Computed values

crystal & case & functional & remark & lower limit of log10 of the uptake rate on TiN(100) over that on SiO2 (150 °C) & lower limit of log10 of the uptake rate on TiN(100) over that on SiO2 (250 °C) & lower limit of log10 of the uptake rate on TiN(100) over that on SiO2 (350 °C) & upper limit of log10 of the uptake rate on TiN(100) over that on SiO2 (150 °C) & upper limit of log10 of the uptake rate on TiN(100) over that on SiO2 (250 °C) & upper limit of log10 of the uptake rate on TiN(100) over that on SiO2 (350 °C) \\
\hline
bare TiN(100) vs. amorphous SiO2 (4.1 OH nm⁻²) & initial uptake of bis(ethylbenzene)molybdenum after the inhibitor aniline (100 Pa; a full layer wherever it stays), precursor pressure of 10 Pa & transition-state theory on rev-vdW-DF2//r²SCAN+rVV10 (no better than guessing on published processes) & this method missed its lab check on sticking probabilities; first steps on ideal surfaces, not a film's selectivity; one patch of a glass that a learned potential made; the limits are for a further step that takes 1 s or no time; the slab has a lower form; this approach missed its lab check on selectivity; uptake on SiO2 is rough; uptake on TiN(100) may be too low & -45.5 & -36.8 & -30.9 & -43.2 & -32.3 & -24.8 \\